r²SCAN+rVV10 gives titanium triselenide (TiSe3) [P21/m, No. 11] a minimum directional electron effective mass of 0.19 m₀, a m*_e along the heaviest axis of 2.69 m₀, a conduction-band density of states effective mass of 2.18 m₀, a splitting between the lowest and next conduction bands at the conduction band minimum of 0.30 eV, a closest approach in energy of the next band to the lowest conduction band in the vicinity of the CBM of 0.05 eV and a lowest hole effective mass in any crystal direction of 0.38 m₀.
r²SCAN gives CsZnScSe3 [Cmcm, No. 63] a minimum directional electron effective mass of 0.57 m₀, a conduction-band density of states effective mass of 3.62 m₀, a splitting between the lowest and next conduction bands at the conduction band minimum of 0.37 eV, a closest approach in energy of the next band to the lowest conduction band in the vicinity of the CBM of 0.00 eV, a lowest hole effective mass in any crystal direction of 0.27 m₀ and a largest principal effective mass of holes of 7.77 m₀.
r²SCAN gives TcSeS [F-43m, No. 216] a minimum directional electron effective mass of 0.42 m₀, a m*_e along the heaviest axis of 0.42 m₀, a conduction-band density of states effective mass of 0.87 m₀, a splitting between the lowest and next conduction bands at the conduction band minimum of 0.53 eV, a closest approach in energy of the next band to the lowest conduction band in the vicinity of the CBM of 0.39 eV and a lowest hole effective mass in any crystal direction of 0.53 m₀.
r²SCAN+rVV10 gives Zn2Al3Sb3Se2 [Imm2, No. 44] a minimum directional electron effective mass of 0.14 m₀, a m*_e along the heaviest axis of 0.15 m₀, a conduction-band density of states effective mass of 0.13 m₀, a splitting between the lowest and next conduction bands at the conduction band minimum of 0.68 eV, a closest approach in energy of the next band to the lowest conduction band in the vicinity of the CBM of 0.53 eV and a lowest hole effective mass in any crystal direction of 0.12 m₀.